Calculated properties

[hybrid DFT (HSE06)] periclase (magnesium monoxide), N(O)–V(Mg), energetically preferred configuration in each charge state (remark: the supercell may bias an open shell's anisotropy; not checked against measurements): formation energy relative to the unstrained crystal at -1.5% hydrostatic volume strain, charge +1, Fermi energy at the valence band edge = 118 meV, formation energy relative to the unstrained crystal at +1.5% hydrostatic volume strain, charge +1, Fermi energy at the valence band edge = -127 meV, formation energy shift for q = +1 at EF = EV under -2% in-plane biaxial strain on (001), energetically preferred orientation = 121 meV, formation energy shift for q = +1 at EF = EV under +2% in-plane biaxial strain on (001), energetically preferred orientation = -295 meV, E_form(ε = -1%) − E_form(ε = 0), uniaxial σ ∥ [110], q = +1, EF = EV, lowest-energy orientation = 18 meV, E_form(ε = +1%) − E_form(ε = 0), uniaxial σ ∥ [110], q = +1, EF = EV, lowest-energy orientation = -29 meV
[hybrid DFT (HSE06)] monoclinic HfO2 [P21/c], F on O's site next to a vacancy of O, in its lowest form at each charge (remark: not checked against measurements): formation energy relative to the unstrained crystal at -1.5% hydrostatic volume strain, charge -1, Fermi energy at the valence band edge = 27 meV, formation energy relative to the unstrained crystal at +1.5% hydrostatic volume strain, charge -1, Fermi energy at the valence band edge = -11 meV, change in defect formation energy at -2% biaxial strain in the (001) plane for charge state -1, with the Fermi level at the VBM = 183 meV, change in defect formation energy at +2% biaxial strain in the (001) plane for charge state -1, with the Fermi level at the VBM = -203 meV, strain-induced shift in formation energy for charge state q = -1 with EF at the valence band maximum, uniaxial stress along [100], ε = -1% = 48 meV, strain-induced shift in formation energy for charge state q = -1 with EF at the valence band maximum, uniaxial stress along [100], ε = +1% = -55 meV
[hybrid DFT (HSE06)] bixbyite In2O3 [Ia-3], vacancy of O, in its lowest form at each charge (remark: the supercell may bias an open shell's anisotropy; not checked against measurements): formation energy relative to the unstrained crystal at -1.5% hydrostatic volume strain, charge +1, Fermi energy at the valence band edge = 46 meV, formation energy relative to the unstrained crystal at +1.5% hydrostatic volume strain, charge +1, Fermi energy at the valence band edge = -65 meV, formation energy shift for q = +1 at EF = EV under -2% in-plane biaxial strain on (001), energetically preferred orientation = 62 meV, E_form(ε = -1%) − E_form(ε = 0), uniaxial σ ∥ [110], q = +1, EF = EV, lowest-energy orientation = -5 meV, E_form(ε = +1%) − E_form(ε = 0), uniaxial σ ∥ [110], q = +1, EF = EV, lowest-energy orientation = -33 meV
[hybrid DFT (HSE06)] 4H-carborundum, V(Si), energetically preferred configuration in each charge state (remark: the spin is unsure; not checked against measurements): change in defect formation energy at -1.5% volumetric strain under hydrostatic deformation, charge state 0 = 72 meV, change in defect formation energy at +1.5% volumetric strain under hydrostatic deformation, charge state 0 = -85 meV, E_form(ε_biax = -2%) − E_form(ε_biax = 0), (001) plane, q = 0 = 103 meV, E_form(ε_biax = +2%) − E_form(ε_biax = 0), (001) plane, q = 0 = -262 meV, strain-induced shift in formation energy for the lowest-energy defect orientation, uniaxial stress along [100], -1% strain, q = 0 = 19 meV, strain-induced shift in formation energy for the lowest-energy defect orientation, uniaxial stress along [100], +1% strain, q = 0 = -60 meV
[hybrid DFT (HSE06)] CuAu-I ordered InGaAs2 [P-4m2], Si on In's site next to a vacancy of Ga, an ordered alloy, in its lowest form at each charge (remark: not checked against measurements): formation energy relative to the unstrained crystal at -1.5% hydrostatic volume strain, charge -2, Fermi energy at the valence band edge = -190 meV, formation energy relative to the unstrained crystal at +1.5% hydrostatic volume strain, charge -2, Fermi energy at the valence band edge = 167 meV, change in defect formation energy at -2% biaxial strain in the (001) plane for charge state -2, with the Fermi level at the VBM = -373 meV, change in defect formation energy at +2% biaxial strain in the (001) plane for charge state -2, with the Fermi level at the VBM = 194 meV, strain-induced shift in formation energy for the lowest-energy defect orientation, uniaxial stress along tetragonal [100], -1% strain, q = -2, EF = E_VBM = -161 meV, strain-induced shift in formation energy for the lowest-energy defect orientation, uniaxial stress along tetragonal [100], +1% strain, q = -2, EF = E_VBM = 0 meV
[RPBE] α-cobalt metal, In(Co) (remark: this method missed its lab check): ΔEf at a hydrostatic volume change ΔV/V0 = -1.5% = 171 meV, ΔEf at a hydrostatic volume change ΔV/V0 = +1.5% = -166 meV, formation energy shift under -2% in-plane biaxial strain on (001) = 316 meV, formation energy shift under +2% in-plane biaxial strain on (001) = -311 meV, change in defect formation energy at -1% strain under uniaxial stress along [100] = 43 meV, change in defect formation energy at +1% strain under uniaxial stress along [100] = -44 meV
[hybrid DFT (HSE06)] diamond (carbon), N(C)–O(C), energetically preferred configuration in each charge state: formation energy relative to the unstrained crystal at -1.5% hydrostatic volume strain, charge -1, Fermi energy at the valence band edge = 192 meV, formation energy relative to the unstrained crystal at +1.5% hydrostatic volume strain, charge -1, Fermi energy at the valence band edge = -190 meV, formation energy shift for q = -1 at EF = EV under -2% in-plane biaxial strain on (001), energetically preferred orientation = -91 meV, formation energy shift for q = -1 at EF = EV under +2% in-plane biaxial strain on (001), energetically preferred orientation = -910 meV, E_form(ε = -1%) − E_form(ε = 0), uniaxial σ ∥ [110], q = -1, EF = EV, lowest-energy orientation = -172 meV, E_form(ε = +1%) − E_form(ε = 0), uniaxial σ ∥ [110], q = -1, EF = EV, lowest-energy orientation = -234 meV
[hybrid DFT (HSE06)] diamond cubic Si [Fd-3m], C on Si's site next to interstitial H, in its lowest form at each charge: formation energy relative to the unstrained crystal at -1.5% hydrostatic volume strain, charge +1, Fermi energy at the valence band edge = -94 meV, formation energy relative to the unstrained crystal at +1.5% hydrostatic volume strain, charge +1, Fermi energy at the valence band edge = 88 meV, formation energy shift for q = +1 at EF = EV under -2% in-plane biaxial strain on (001), energetically preferred orientation = -89 meV, formation energy shift for q = +1 at EF = EV under +2% in-plane biaxial strain on (001), energetically preferred orientation = 291 meV, E_form(ε = -1%) − E_form(ε = 0), uniaxial σ ∥ [110], q = +1, EF = EV, lowest-energy orientation = -5 meV, E_form(ε = +1%) − E_form(ε = 0), uniaxial σ ∥ [110], q = +1, EF = EV, lowest-energy orientation = 26 meV
[hybrid DFT (HSE06)] wurtzite aluminium nitride, Re(Al), energetically preferred configuration in each charge state (remark: not checked against measurements): formation energy relative to the unstrained crystal at -1.5% hydrostatic volume strain, charge +1, Fermi energy at the valence band edge = 82 meV, formation energy relative to the unstrained crystal at +1.5% hydrostatic volume strain, charge +1, Fermi energy at the valence band edge = -78 meV, change in defect formation energy at -2% biaxial strain in the (001) plane for charge state +1, with the Fermi level at the VBM = 174 meV, change in defect formation energy at +2% biaxial strain in the (001) plane for charge state +1, with the Fermi level at the VBM = -141 meV, E_form(ε = -1%) − E_form(ε = 0), uniaxial σ ∥ [100], q = +1, EF = EV, lowest-energy orientation = 11 meV, E_form(ε = +1%) − E_form(ε = 0), uniaxial σ ∥ [100], q = +1, EF = EV, lowest-energy orientation = -37 meV
[DFT-PBEsol] fcc platinum, Fe(Pt) (remark: this method missed its lab check): ΔEf at a hydrostatic volume change ΔV/V0 = -1.5% = -75 meV, ΔEf at a hydrostatic volume change ΔV/V0 = +1.5% = 67 meV, formation energy shift under -2% in-plane biaxial strain on (111) = -60 meV, formation energy shift under +2% in-plane biaxial strain on (111) = 93 meV, change in defect formation energy at -1% strain under uniaxial stress along [100] = -8 meV, change in defect formation energy at +1% strain under uniaxial stress along [100] = 8 meV
[hybrid DFT (HSE06)] wurtzite gallium mononitride [P6_3mc], N(i)–N(i), energetically preferred configuration in each charge state (remark: not checked against measurements): formation energy relative to the unstrained crystal at -1.5% hydrostatic volume strain, charge +1, Fermi energy at the valence band edge = 369 meV, formation energy relative to the unstrained crystal at +1.5% hydrostatic volume strain, charge +1, Fermi energy at the valence band edge = -357 meV, change in defect formation energy at -2% biaxial strain in the (001) plane for charge state +1, with the Fermi level at the VBM = 1212 meV, change in defect formation energy at +2% biaxial strain in the (001) plane for charge state +1, with the Fermi level at the VBM = -1010 meV, E_form(ε = -1%) − E_form(ε = 0), uniaxial σ ∥ [100], q = +1, EF = EV, lowest-energy orientation = 76 meV, E_form(ε = +1%) − E_form(ε = 0), uniaxial σ ∥ [100], q = +1, EF = EV, lowest-energy orientation = -245 meV
[hybrid DFT (HSE06)] α-germanium, W(Ge), energetically preferred configuration in each charge state: change in defect formation energy at -1.5% volumetric strain under hydrostatic deformation, charge state 0 = 34 meV, change in defect formation energy at +1.5% volumetric strain under hydrostatic deformation, charge state 0 = -32 meV, E_f(ε) − E_f(0) for charge state q = 0, biaxial strain ε = -2% in the (001) plane, most favorable orientation = 41 meV, E_f(ε) − E_f(0) for charge state q = 0, biaxial strain ε = +2% in the (001) plane, most favorable orientation = -67 meV, strain-induced shift in formation energy for the lowest-energy defect orientation, uniaxial stress along [110], -1% strain, q = 0 = 11 meV, strain-induced shift in formation energy for the lowest-energy defect orientation, uniaxial stress along [110], +1% strain, q = 0 = -16 meV
[hybrid DFT (HSE06)] hexagonal La2O3 [P-3m1], Ge on La's site next to interstitial H, in its lowest form at each charge (remark: not checked against measurements): formation energy relative to the unstrained crystal at -1.5% hydrostatic volume strain, charge +2, Fermi energy at the valence band edge = 55 meV, formation energy relative to the unstrained crystal at +1.5% hydrostatic volume strain, charge +2, Fermi energy at the valence band edge = -68 meV, change in defect formation energy at -2% biaxial strain in the (001) plane for charge state +2, with the Fermi level at the VBM = -338 meV, change in defect formation energy at +2% biaxial strain in the (001) plane for charge state +2, with the Fermi level at the VBM = 370 meV, E_form(ε = -1%) − E_form(ε = 0), uniaxial σ ∥ [100], q = +2, EF = EV, lowest-energy orientation = 19 meV, E_form(ε = +1%) − E_form(ε = 0), uniaxial σ ∥ [100], q = +2, EF = EV, lowest-energy orientation = 19 meV
[hybrid DFT (HSE06)] alpha-Al2O3 [R-3c], C on Al's site next to F on O's site, in its lowest form at each charge (remark: not checked against measurements): formation energy relative to the unstrained crystal at -1.5% hydrostatic volume strain, charge +2, Fermi energy at the valence band edge = 74 meV, formation energy relative to the unstrained crystal at +1.5% hydrostatic volume strain, charge +2, Fermi energy at the valence band edge = -87 meV, change in defect formation energy at -2% biaxial strain in the (001) plane for charge state +2, with the Fermi level at the VBM = -5 meV, change in defect formation energy at +2% biaxial strain in the (001) plane for charge state +2, with the Fermi level at the VBM = 330 meV, E_form(ε = -1%) − E_form(ε = 0), uniaxial σ ∥ [100], q = +2, EF = EV, lowest-energy orientation = -12 meV, E_form(ε = +1%) − E_form(ε = 0), uniaxial σ ∥ [100], q = +2, EF = EV, lowest-energy orientation = 52 meV
[hybrid DFT (HSE06)] zircon-type hafnium(IV) silicate, P(Si)–V(Si), energetically preferred configuration in each charge state (remark: the supercell may bias an open shell's anisotropy; not checked against measurements): change in defect formation energy at -1.5% volumetric strain under hydrostatic deformation, charge state 0 = 28 meV, change in defect formation energy at +1.5% volumetric strain under hydrostatic deformation, charge state 0 = -61 meV, E_form(ε_biax = -2%) − E_form(ε_biax = 0), (001) plane, q = 0 = 146 meV, E_form(ε_biax = +2%) − E_form(ε_biax = 0), (001) plane, q = 0 = -307 meV, strain-induced shift in formation energy for the lowest-energy defect orientation, uniaxial stress along [100], -1% strain, q = 0 = 36 meV, strain-induced shift in formation energy for the lowest-energy defect orientation, uniaxial stress along [100], +1% strain, q = 0 = -77 meV
[hybrid DFT (HSE06)] beta-gallia [C2/m], C(O)–C(O), energetically preferred configuration in each charge state (remark: not checked against measurements): formation energy relative to the unstrained crystal at -1.5% hydrostatic volume strain, charge +2, Fermi energy at the valence band edge = 152 meV, formation energy relative to the unstrained crystal at +1.5% hydrostatic volume strain, charge +2, Fermi energy at the valence band edge = -156 meV, change in defect formation energy at -2% biaxial strain in the (001) plane for charge state +2, with the Fermi level at the VBM = 127 meV, change in defect formation energy at +2% biaxial strain in the (001) plane for charge state +2, with the Fermi level at the VBM = 74 meV, strain-induced shift in formation energy for charge state q = +2 with EF at the valence band maximum, uniaxial stress along [100], ε = -1% = -58 meV, strain-induced shift in formation energy for charge state q = +2 with EF at the valence band maximum, uniaxial stress along [100], ε = +1% = 61 meV